[HSEsol] tetragonal BaAu₂S₂ in I4₁/amd: formation energy = -1.0 eV atom⁻¹
[DFT-r2SCAN] rhombohedral ordered Hg₀.₅Zn₀.₅Te₀.₅S₀.₅ in R3m: formation energy = -0.4 eV atom⁻¹
[DFT-HSE06] monoclinic CdSnGeAsP in Pm: formation energy = 0.0 eV atom⁻¹
[DFT-r2SCAN] LaAgOS in P4/nmm: formation energy = -2.2 eV atom⁻¹